Computed values

the gas-phase reaction Sr(NEtMe)2 → SrH(NEtMe) + MeN=CHMe | r2SCAN-D4//PBE0-D3(BJ) (remark: not checked against measurements) | ΔH_298K for the reaction 154.3 kJ mol⁻¹
amorphous 1:2:1 indium-gallium-zinc oxide, O atom (bonded to 1 In and 2 Ga at 1.84 to 2.13 Å), melt-quench model no. 2, without defects | LAK on r2SCAN geometries (remark: such values missed their lab check; a learned potential made the glass) | ¹⁷O quadrupole coupling C_Q (eQV_zz/h) 4.07 MHz
formation of cyclo[CH(SiI)CHCHCHCH]* and I* from cyclo[CH(SiI2)CHCHCHCH]* on the Si termination of PtSi(011) (lattice constants b < a < c) | optB88-vdW//rev-vdW-DF2 (remark: not checked against measurements) | reaction energy at infinite separation of the adsorbed species -0.31 eV
the aqueous cleavage of the Si-N bond of Si(NH2)(OH)2-N(SiH3)2 (a cluster model of silicon nitride) by F⁻, 3 further explicit waters, etchant at 1 mol/L, associative path | r2SCAN-D4/SMD//B3LYP-D4 (remark: this method missed its lab check) | relative Gibbs energy of the pre-reactive complex (25 °C, separated reactants as zero) 6.4 kJ mol⁻¹ | Gibbs free energy of the first transition state (Si-F bond formation) relative to the separated reactants at 25 °C 36.8 kJ mol⁻¹ | ΔG(INT) vs. separated reactants (adduct, 25 °C) 25.5 kJ mol⁻¹ | ΔG‡(TS2) with respect to the separated reactants for Si–N bond scission at 25 °C 66.8 kJ mol⁻¹ | product-complex free energy at 25 °C, referenced to the free reactants -21.6 kJ mol⁻¹
(-111) facet of monoclinic HfO2 hydroxylated to 2.3 terminal and 2.3 bridging OH sites per nm², band of the rock of CH3 bonded to Si (the highest in wavenumber of 3 such; 3 modes per cell) at the reacting site after the step O-H* + SiMe3Cl → O-SiMe3* + HCl, simulation cell of 1.3 nm² | r2SCAN+rVV10 (remark: such values missed their lab check in r2SCAN+rVV10; the product may have lower forms) | harmonic vibrational frequency (intensity-weighted average) 854 1/cm | harmonic freq. (deuterated, H → D) 732 1/cm
polar orthorhombic (Pca21) Hf0.5Zr0.5O2 with La on 3.12% of the cation sites, Al on 3.12% of the cation sites and compensating vacancies on 1.56% of the O sites, stress-free, one quasi-random Hf15Zr15LaAlO63 cell, single domain, axis 1 the long one and 3 along the polarization as counted from fluorite | PBEsol (remark: not checked against measurements) | C11 349 GPa | C22 343 GPa | C33 338 GPa | C23 110 GPa | C13 103 GPa | C12 134 GPa
AlN [No. 186], brittle cleavage along a (10-10) sheet of Sc solutes occupying Al lattice sites, WZ phase, Sc coverage of the plane 1.62 nm⁻² = 1 per 4 primitive surface cells, cell charge q = 0, interlayer distance at the cut 1.79 Å, both surfaces Al–N terminated | r²SCAN | ideal work of separation (rigid, fully separated) 5.767 J m-2
RuAl [No. 221], under (001)[100] shear, all other stress components relaxed | r²SCAN | G (small strain) 134 GPa